Calculated properties

formula & symmetry & method & result \\
\hline
P4Se3 & Pnma & r2SCAN+D3(BJ) & lowest optical phonon at the zone centre (negative if imaginary) 23.56 cm⁻¹ \\
SrGaSb & P3m1 & r2SCAN meta-GGA & lowest optical phonon at the zone centre (negative if imaginary) 107.6 cm⁻¹; mean lattice thermal conductivity at 300 K 5.959 W/(m K); lattice thermal conductivity across the c axis at 300 K 6.565 W/(m K); lattice thermal conductivity along the c axis at 300 K 4.746 W/(m K); mean lattice thermal conductivity at 300 K with a single isotope of each element 5.995 W/(m K) \\